Computed values

We ran r²SCAN on orthorhombic intermetallic BaPtSn4 (space group Cmcm) and found that its interband ε2 (0.5 eV) is 89, its interband ε2 (0.75 eV) is 59, its interband ε2 (1 eV) is 40, its interband ε2 (1.25 eV) is 32, its interband ε2 (1.5 eV) is 29 and its interband ε2 (2 eV) is 20.

When Y3Ni2AuIn3 (space group P-62m) is calculated with r²SCAN, the interband ε2 (0.5 eV) is 20, the interband ε2 (0.75 eV) is 24, the interband ε2 (1 eV) is 24, the interband ε2 (1.25 eV) is 23, the interband ε2 (1.5 eV) is 28 and the interband ε2 (2 eV) is 26.

We ran r²SCAN+rVV10 on monoclinic lead sulfide (Pb6S5) (space group C2/m) and found that its interband ε2 (3 eV) is 20 and its interband ε2 (5 eV) is 6.9.

We ran r²SCAN on tetragonal hafnium cobalt boride (Hf2CoB2) (space group P4/mbm) and found that its interband ε2 (0.5 eV) is 44, its interband ε2 (0.75 eV) is 28, its interband ε2 (1 eV) is 22, its interband ε2 (1.25 eV) is 18, its interband ε2 (1.5 eV) is 15 and its interband ε2 (2 eV) is 15.

When hexagonal scandium iridium boride (ScIr3B4) (space group P63/m) is calculated with r²SCAN, the interband ε2 (3 eV) is 18 and the interband ε2 (5 eV) is 12.

We ran r²SCAN on Cu5As2 (space group Ibam) and found that its interband ε2 (3 eV) is 17 and its interband ε2 (5 eV) is 7.9.

We ran r²SCAN on rhombohedral intermetallic YPd4Zn2Al (space group R-3m) and found that its interband ε2 (0.5 eV) is 49, its interband ε2 (0.75 eV) is 38, its interband ε2 (1 eV) is 27, its interband ε2 (1.25 eV) is 23, its interband ε2 (1.5 eV) is 17 and its interband ε2 (2 eV) is 10.

We ran r²SCAN on orthorhombic intermetallic La3CuGa10 (space group Pmmm) and found that its interband ε2 (3 eV) is 18 and its interband ε2 (5 eV) is 8.2.

We ran r²SCAN on orthorhombic intermetallic PdAu6Sn (space group Amm2) and found that its interband ε2 (3 eV) is 9.0 and its interband ε2 (5 eV) is 5.6.

When monoclinic rhodium zinc germanide (Rh4Zn5Ge) (space group C2/m) is calculated with r²SCAN, the interband ε2 (0.5 eV) is 47, the interband ε2 (0.75 eV) is 36, the interband ε2 (1 eV) is 26, the interband ε2 (1.25 eV) is 24, the interband ε2 (1.5 eV) is 21 and the interband ε2 (2 eV) is 17.

We ran r²SCAN on Sc2AgAl2 (space group C2/m) and found that its interband ε2 (0.5 eV) is 85, its interband ε2 (0.75 eV) is 49, its interband ε2 (1 eV) is 37, its interband ε2 (1.25 eV) is 28, its interband ε2 (1.5 eV) is 20 and its interband ε2 (2 eV) is 12.

We ran r²SCAN+rVV10 on Ba2Al (space group I4/mmm) and found that its interband ε2 (0.5 eV) is 46, its interband ε2 (0.75 eV) is 31, its interband ε2 (1 eV) is 24, its interband ε2 (1.25 eV) is 20, its interband ε2 (1.5 eV) is 13 and its interband ε2 (2 eV) is 11.

We ran r²SCAN on orthorhombic intermetallic NiIrPt2 (space group Cmmm) and found that its interband ε2 (0.5 eV) is 141, its interband ε2 (0.75 eV) is 74, its interband ε2 (1 eV) is 48, its interband ε2 (1.25 eV) is 36, its interband ε2 (1.5 eV) is 32 and its interband ε2 (2 eV) is 24.

When tetragonal AcIrSbO (space group P4/nmm) is calculated with r²SCAN, the interband ε2 (3 eV) is 5.6 and the interband ε2 (5 eV) is 6.9.

We ran r²SCAN on Pd12Sn3Si (space group P4/mmm) and found that its interband ε2 (0.5 eV) is 42, its interband ε2 (0.75 eV) is 45, its interband ε2 (1 eV) is 43, its interband ε2 (1.25 eV) is 61, its interband ε2 (1.5 eV) is 54 and its interband ε2 (2 eV) is 36.

We ran r²SCAN on orthorhombic calcium lanthanum sulfide (Ca2LaS3) (space group Immm) and found that its interband ε2 (3 eV) is 0.33 and its interband ε2 (5 eV) is 3.8.